First-principles data

PBE+D3(BJ) gives ordered In₀.₅Ga₀.₅Se (space group R3m, No. 160) a reciprocal of the direction-averaged inverse hole effective mass of 0.121 m_0. revTPSS gives B₃SbP₂ (space group Cc, No. 9) a reciprocal of the direction-averaged inverse hole effective mass of 0.289 m_0. In the lab, unstrained SiC (α, hexagonal, P63mc) shows a hole mass of 1 m_e. PBEsol predicts that 2H-SiC (space group P63mc) (-0.5% uniaxial strain along [0001]) has a reciprocal of the direction-averaged inverse hole effective mass of 0.807 m_0, a total energy per atom referenced to zero strain of 0.446 meV per atom and a σ (uniaxial, tension positive) of -2.693 GPa. MS2 predicts that SiF₄ (space group I4/mmm, No. 139) (at 2 GPa) has a reciprocal of the direction-averaged inverse hole effective mass of 2.175 m_0. GLLB-SC gives a two-dimensional (2D) nanosheet of Sn₃S₄Se₂ (in-plane strain: +1.5%, biaxial) a reciprocal of the direction-averaged inverse hole effective mass of 0.526 m_0. PBE+D3(BJ) gives W4S5Se3 (space group Pm) (+1% biaxial strain in the (001) plane) a reciprocal of the direction-averaged inverse hole effective mass of 0.676 m_0, a total energy per atom referenced to zero strain of 2.850 meV per atom and a mean in-plane stress (negative in compression) of 2.625 GPa. r2SCAN predicts that arsenopyrite FeAsS (ε_biax = -0.75% in the (001) plane) (remark: doubtful) has a reciprocal of the direction-averaged inverse hole effective mass of 1.909 m_0. LDA gives HfGeSi₄N₈ (space group R3m, No. 160) (ε_biax = -1% in the (101̄0) plane) a reciprocal of the direction-averaged inverse hole effective mass of 0.735 m_0, a total energy per atom referenced to zero strain of 3.545 meV per atom and a mean in-plane stress (negative in compression) of -5.982 GPa. LDA gives MgPbS₂ (space group Pmmn, No. 59) a reciprocal of the direction-averaged inverse hole effective mass of 0.371 m_0. PBEsol gives alpha-WO₃ (space group P4/nmm, No. 129) (ε_biax = -0.5% in the (100) plane) (remark: doubtful) a reciprocal of the direction-averaged inverse hole effective mass of 1.654 m_0. rev-vdW-DF2 predicts that PbHfO₃ (space group P4mm, No. 99) has a reciprocal of the direction-averaged inverse hole effective mass of 0.577 m_0. r2SCAN gives double perovskite Rb₂AgSbCl₆ (ε_biax = -2.4% in the (111) plane) a reciprocal of the direction-averaged inverse hole effective mass of 0.375 m_0, a total energy per atom referenced to zero strain of 4.140 meV per atom and a mean in-plane stress (negative in compression) of -0.881 GPa. PBEsol gives a sheet of Bi2S3 (+1% biaxial strain in its plane) a reciprocal of the direction-averaged inverse hole effective mass of 0.968 m_0, a total energy per atom referenced to zero strain of 1.508 meV per atom and an average in-plane stress σ2D (+ tensile, − compressive) of 0.928 N/m. SCAN gives K₂SeOF₄ (space group Cmcm, No. 63) a reciprocal of the direction-averaged inverse hole effective mass of 6.350 m_0. r2SCAN predicts that ordered In₀.₂Ga₀.₂Al₀.₆N (space group R3m, No. 160) (ε_biax = -2% in the (0001) plane) has a reciprocal of the direction-averaged inverse hole effective mass of 0.717 m_0. LDA gives MgGeSn₄O₆ (space group P4mm, No. 99) (at 3 GPa) a reciprocal of the direction-averaged inverse hole effective mass of 1.173 m_0. LDA predicts that Co₃InO₆ (space group R3, No. 146) has a reciprocal of the direction-averaged inverse hole effective mass of 3.804 m_0. LDA predicts that low cristobalite (SiO₂) (+3.38% shear deformation between [110] and [001]) has a reciprocal of the direction-averaged inverse hole effective mass of 1.728 m_0. LDA predicts that ordered Ge₁.₅Sn₁.₅N₄ (space group P6̄, No. 174) (remark: doubtful) has a reciprocal of the direction-averaged inverse hole effective mass of 2.291 m_0. PBE predicts that BiYO₃ (space group Pmm2, No. 25) has a reciprocal of the direction-averaged inverse hole effective mass of 1.024 m_0. PBE gives SrCaSn2O6 (space group Fm-3m) (remark: doubtful) a reciprocal of the direction-averaged inverse hole effective mass of 1.029 m_0. PBE+D3 predicts that PbCdTe₂ (space group P3m1, No. 156) has a reciprocal of the direction-averaged inverse hole effective mass of 0.395 m_0. PBE gives Ag₆GeCrS₈ (space group Pm, No. 6) (remark: doubtful: the gap is so narrow that the bands may be inverted) a reciprocal of the direction-averaged inverse hole effective mass of 0.723 m_0. PBEsol gives SrPbSe₂ (space group R3̄m, No. 166) a reciprocal of the direction-averaged inverse hole effective mass of 0.317 m_0, a VRH shear modulus G of 27.67 GPa, a Young's modulus E in the Hill approximation of 69.93 GPa, a second-order elastic constant C11 of 82.85 GPa and a second-order elastic constant C12 of 25.11 GPa. PBE+D3(BJ) gives defect chalcopyrite HgGa₂S₄ (+2% strain along the [001] axis, no transverse cell relaxation) a reciprocal of the direction-averaged inverse hole effective mass of 0.412 m_0. r2SCAN gives GeCS₄ (space group I4̄, No. 82) a reciprocal of the direction-averaged inverse hole effective mass of 0.525 m_0. r2SCAN predicts that ordered Mg₀.₅Zn₀.₅O (space group Pmmn, No. 59) ([001] axis strained uniaxially by +1.2%) has a reciprocal of the direction-averaged inverse hole effective mass of 1.343 m_0, a total energy per atom referenced to zero strain of 1.085 meV per atom and a σ (uniaxial, tension positive) of 3.092 GPa. PBEsol predicts that SnCO4 (space group R-3m) (remark: doubtful) has a reciprocal of the direction-averaged inverse hole effective mass of 4.316 m_0. PBEsol predicts that trirutile ZnTa₂O₆ has a reciprocal of the direction-averaged inverse hole effective mass of 1.807 m_0. r2SCAN predicts that K2WO4 (space group C2/m) (+1.6% biaxial strain in the (001) plane) has a reciprocal of the direction-averaged inverse hole effective mass of 3.346 m_0, a total energy per atom referenced to zero strain of 1.856 meV per atom and a mean in-plane stress (negative in compression) of 0.989 GPa. PBEsol predicts that CsCuCl₃ (space group C222₁, No. 20) (ε_biax = +1% in the (001) plane) has a reciprocal of the direction-averaged inverse hole effective mass of 2.442 m_0, a total energy per atom referenced to zero strain of 0.334 meV per atom and a mean in-plane stress (negative in compression) of 0.329 GPa. LDA gives LuNbO₄ (space group P4̄m2, No. 115) a reciprocal of the direction-averaged inverse hole effective mass of 1.432 m_0.